1. V3Cr5 (Im-3m), neutral V-on-Cr antisite (next to 8 Cr), 32-atom cell, Cr-rich: rVV10 (remark: doubtful: it includes the strain energy of another functional's geometry) E_form 0.15 eV
2. rhombohedral Ga2Fe3 (10-11) surface (R-3m), 12.5 Å slab: PBEsol net magnetization 1.09 μB per atom
3. tetragonal CuAgMg (P4/nmm): LDA electronic DOS in a window of about ±0.4 eV centered on the Fermi energy 0.284 states/eV per atom
4. cubic Ni4IrTa (F-43m): LAK calculated VBM–CBM gap 0.00 eV
5. tetragonal LaCa6Te8 (I4/mmm), neutral missing tellurium atom (V_Te) (6-fold site), 30-atom cell, chemical potentials of the pure elements: HSE06 (remark: doubtful: it includes the strain energy of another functional's geometry) E_form 1.12 eV
6. orthorhombic Sn2PbBaO6 (Pmm2), neutral barium antisite on the lead site (Ba_Pb), 40-atom cell, chemical potentials of the pure elements: r2SCAN E_form -4.46 eV
7. Mg4Pd3 (R-3), Li substituting for Pd, 1 in 12: PET-OMat-S (machine-learned potential) substitutional energy 1.10 eV
8. Pt3Ag3Te8 (R-3m), Se substituting for Te (next to 1 Ag and 3 Pt), 1 in 16: HSE06 electronic DOS in a window of about ±0.4 eV centered on the Fermi energy 0.385 states/eV per atom
9. orthorhombic MoTaSe4 (Pmma), phosphorus on the selenium site (P_Se) (next to 2 Mo and 1 Ta), sublattice concentration 1/16: LDA electronic DOS in a window of about ±0.4 eV centered on the Fermi energy 0.555 states/eV per atom
10. Co3RhAs4S4 (R3): HLE17 calculated VBM–CBM gap 0.68 eV
11. tetragonal Co3ZrHf2 (P4/mmm): PBEsol lowest ω_opt(Γ) (< 0 if imaginary) 58.85 cm-1
12. TaW2Mo (P4mm), (110) surface, 9.0 Å film: r2SCAN+D3(BJ)-ATM calculated VBM–CBM gap 0.00 eV